DFT results

A Ga atom (bonded to 5 O; 3.60 Å from the defect) at an O vacancy (charge 0; the missing O was bonded to 1 In, 1 Ga and 2 Zn; nearest metals Ga at 1.5 Å, Zn at 1.7 Å, In at 2.3 Å, Zn at 2.6 Å and Zn at 3.3 Å) in glassy InGaZnO4 was studied in HSE06 on r2SCAN geometries (remark: such values missed their lab check; a learned potential made the glass), where its gallium-71 quadrupolar coupling C_Q equals 15.9 MHz.